Simulation summary

Compound	Symmetry	Case	Theory	Remark	Result
adsorbate-free Ru (0001) facet	-	Ga atom (in ClGa; bonded to Cl, and to 3 Ru of the surface) of reacted GaCl3 (split into ClGa (on Ru) and 2 × Cl (on Ru)), θ = 0.99 nm⁻²	RPBE ΔSCF on r²SCAN+rVV10 geometries	its lab check passed, but had no case like this; its calibration, in a metal, may not carry over; other products may be lower	Fermi-referenced Ga 2p3/2 XPS binding energy calibrated to a single measured peak 1116.39 eV
4H-SiC	P63mc	Pd on Si's site, in its lowest form at each charge	HSE06	not checked against measurements	(0/+1) CTL above the VBM 1.01 eV; pressure derivative of the (+1/0) level position above the valence-band maximum 5 meV/GPa; pressure coefficient of the (+1/0) transition level relative to the conduction band, as depth below the CBM -3 meV/GPa
baddeleyite-type HfO$_{2}$	-	hafnium monovacancy ($\mathrm{V_{Hf}}$), μ$_{tot}$(q = -1) = 1 μB, μ$_{tot}$(q = -2) = 0 μB, q = -2 in a metastable atomic configuration	r2SCAN	one charge is never the lowest (negative U); one vibration describes it poorly; from an extrapolated curve; such barriers missed their lab check, and real ones can be far lower	activation barrier for capture of an electron at charge -1, Marcus model 0.33 eV
Tc + Hf system (two neutral atoms in free space)	-	lowest-energy electronic solution found, head-on encounter, energy as E$_{CM}$	scalar-relativistic Hartree-Fock	not checked against measurements	turning-point distance for a collision energy of 300 eV 0.934 Å; turning-point distance for a collision energy of 1000 eV 0.706 Å; turning-point distance for a collision energy of 3000 eV 0.522 Å
methylated amorphous SiO2 (a model of SiOCH), with 2.8 Si-CH3 and 1.4 OH per nm²	-	reaction O-H* + Ru(chd)(CO)3 → O-Ru(CO)3(chd·H)* (Ru(chd)(CO)3 = tricarbonyl(1,3-cyclohexadiene)ruthenium) at a full inhibitor layer of (dimethylamino)trimethylsilane (bound by SiMe3(NMe2) + H* → SiC3H9* + C2H7N; 0.7 per nm²), 1.45 nm² cell	rev-vdW-DF2//r²SCAN+rVV10	not checked against measurements; from a constrained structure, not a true saddle; one patch of a glass that a learned potential made; the slab may have a lower form	ΔE‡ relative to the separated reactants 3.39 eV; energy barrier with respect to the adsorbed state 3.97 eV; TS energy on the inhibited surface relative to that on the uninhibited surface, each at its best site 2.73 eV
amorphous In-Ga-Zn oxide (In:Ga:Zn = 3:1:1)	-	In atom (bonded to 5 O; to 6 O without the defect; 2.45 Å from the defect) at an O vacancy (charge 0; the missing O was bonded to 3 In and 1 Ga; nearest metals In at 2.1 Å, In at 2.1 Å, Ga at 2.2 Å, In at 2.4 Å and In at 2.6 Å)	r2SCAN	not checked against measurements; a learned potential made the glass; it may ionize in a larger cell; with the core hole its sign may differ	initial-state In 1s core-level binding energy shift relative to the In average in the defect-free film 0.11 eV; initial-state In 1s core-level shift (CLS) from the same atom's binding energy in the pristine structure 0.27 eV
cubic Cu	Fm-3m	P on Cu's site at the coherent twin boundary on (111)	PBEsol on r²SCAN geometries	not checked against measurements	segregation energy at the site closest to the fault plane (negative = bound) -0.081 eV
monoclinic ZrO$_{2}$	P2$_{1}$/c	carbon atom occupying an oxygen lattice site adjacent to an oxygen monovacancy ($\mathrm{C_{O}}$–$\mathrm{V_{O}}$), charge +1, spin 1/2, on the O site with 4 Zr at a mean 2.21 Å and the O site with 3 Zr at a mean 2.09 Å, about C1 symmetry, nucleus: O with 4 Zr at 2.16 to 2.27 Å, 2.62 Å from the atom with the most spin	HSE06	this charge is never the stable one; the sign means little, as η is near 1	¹⁷O quadrupole coupling constant 0.85 MHz; asymmetry parameter η 0.90
α-Al$_{2}$O$_{3}$ (0001), clean surface	-	etch step *OH + *OH → *O + H2O(g) (H2O forming from OH and a neighbouring OH; once the site has reacted with 2 HF), in-plane supercell area: 1.37 nm2	rev-vdW-DF2//r²SCAN+rVV10	not checked against measurements; a better way to the gas may need less	ΔE$_{des}$ of the gaseous product 1.19 eV
amorphous InGaZnO4 of low density (4.75 g/cm³)	-	In atom (bonded to 4 O; to 5 O without the defect; 2.37 Å from the defect) at an O vacancy holding one H (charge +1; as H on metal; the missing O was bonded to 2 In and 1 Ga; nearest metals Ga at 1.7 Å, In at 2.0 Å, In at 2.4 Å, Ga at 3.3 Å and Zn at 3.8 Å)	LAK on r²SCAN geometries	such values missed their lab check, which had only other elements; a learned potential made the glass	¹¹⁵In NMR quadrupolar coupling parameter C_Q -407 MHz
elementary step N$_{2}$H$_{4}$* → NH$_{2}$NH* + H* on (CH$_{3}$)$_{3}$CN-covered Mo(110) with 1.7 preadsorbed (CH$_{3}$)$_{3}$CN per nm²	-	periodic surface cell of 1.75 square nanometres	rev-vdW-DF2	this method missed its lab check on clean surfaces' barriers	activation barrier relative to the adsorbed reactant 0.52 eV; E$_{TS}$ − E(separately adsorbed products) 1.87 eV
non-crystalline Si$_{3}$N$_{4}$ with 4.3 surface NH$_{2}$ and 4.3 surface NH per square nanometer	-	H2O adsorbed on a full inhibitor layer of pivalic acid (bound by tBuCOOH + NH2* → C5H9O2* + NH3; 3.4 per nm²), 1.16 nm² supercell, gas pressure 10 Pa	transition-state theory on HSE06-D3(BJ)//r²SCAN+rVV10	r2SCAN+rVV10 missed its lab check on layers' densities and losses; one patch of a glass that a learned potential made; the slab has a lower form	log10 of the equilibrium fractional coverage by the intact molecule at 250 °C, ignoring reactions -9.3